Computed values

zinc(II) selenide (space group F-43m), silver replacing zinc at the intrinsic stacking fault on the (111) plane, q = -1 by HSE06 on r²SCAN geometries (remark: not checked against measurements) → dopant segregation energy at the site closest to the fault plane, taken from the side of the polar fault with the lower dopant energy, negative values meaning segregation is favored 0.001 eV, dopant segregation energy at the most favorable site near the fault, taken from the side of the polar fault with the lower dopant energy, negative values meaning segregation is favored -0.008 eV
AlP (space group F-43m), Ge on Al's site at the intrinsic stacking fault on (111), charge +1 by r²SCAN (VASP) (remark: not checked against measurements; uncertain by about 0.005 eV from the potential step across the fault) → dopant segregation energy at the site closest to the fault plane, taken from the side of the polar fault with the lower dopant energy, negative values meaning segregation is favored 0.054 eV, dopant segregation energy at the most favorable site near the fault, taken from the side of the polar fault with the lower dopant energy, negative values meaning segregation is favored 0.018 eV
scandium trialuminide (space group Pm-3m), Ge_Al at the (111) SISF, 1/3[-1-12] translation across the fault plane by DFT-r2SCAN (remark: not checked against measurements) → segregation energy at the site closest to the fault plane (negative = bound) -0.068 eV, Δγ per 1% of sites (dilute random solution estimate) -1.4 mJ/m²
indium(III) phosphide (space group F-43m), Al substituting for In at the (110) antiphase boundary, laterally displaced from the ideal structure, net charge 0 e (e > 0) by DFT-r2SCAN (remark: not checked against measurements; the reference site may not be converged) → segregation energy at the site closest to the fault plane (negative = bound) 0.268 eV, segregation energy at the lowest-energy site near the fault (negative = bound) 0.082 eV